Calculated properties

We ran HSE06 on K3NaP2O6F2 (P-3m1) and found that its computed electronic band gap is 6.62 eV. We ran HSE06 on triclinic ThTe2Br2 (P-1, no. 2) and found that its computed electronic band gap is 1.90 eV.